DFT results

[HSE06@PBE] K₅RbS₆ (space group Amm2, orthorhombic), -4.5% (100) biaxial strain, out-of-plane dimension fixed: theoretical E_g^dir = 2.755 eV